DFT results

[r²SCAN+U] trigonal BaFeOsO6 in P312, #149: abs(m_spin) on Fe (SOC) = 3.94 Bohr magnetons, abs(m_spin) on Os (SOC) = 0.37 Bohr magnetons
[r2SCAN meta-GGA] triclinic NaNpO2(AsO4) in P-1, #2: abs(m_spin) on Np (SOC) = 0.74 Bohr magnetons, total spin magnetization with SOC = 0.93 μB per formula unit